Simulation summary

As₄Se₅ (P2₁/m, monoclinic) was studied in rVV10, where its bulk modulus equals 19 GPa.
RbLaSnBr₆ (P312, trigonal) was studied in MS0, where its calculated band gap equals 3.5 eV.
Within PBEsol, InN (F-43m) (+1.2% biaxial strain in the (001) plane) is found to have an energy relative to the unstrained cell of 1.650 meV/atom and a mean in-plane stress, positive in tension of 1.488 GPa.
Au₃NbSeTe₃ (R3m, rhombohedral) was studied in PBEsol, where its formation energy equals -0.2 eV per atom.